According to r2SCAN, hexagonal CoOsTa in P6_3/mmc, hexagonal has a shear modulus of 133 GPa and a Young's modulus of 346 GPa.
According to r2SCAN, monoclinic AlLiMgSe3 in Cc, monoclinic has a formation energy of -1.32 eV/atom.